DFT results

GFN1-xTB (tight binding) run on monoclinic AlGaIn3P5 in No. 8 finished: Voigt–Reuss–Hill shear modulus = 31.16 GPa, Young's modulus (Voigt–Reuss–Hill average) = 81.65 GPa, Voigt-Reuss-Hill Poisson ratio ν_VRH = 0.310, estimated Vickers hardness (empirical correlation) = 4.705 GPa, longitudinal sound speed in the polycrystalline material = 5.270 km s⁻¹, transverse wave speed cT in a polycrystalline solid = 2.765 km s⁻¹
r²SCAN+D3(BJ) run on triclinic PtS4Se2Te2Ti3 in No. 1 finished: Voigt–Reuss–Hill shear modulus = 20.39 GPa, Young's modulus (Voigt–Reuss–Hill average) = 50.94 GPa, Voigt-Reuss-Hill Poisson ratio ν_VRH = 0.249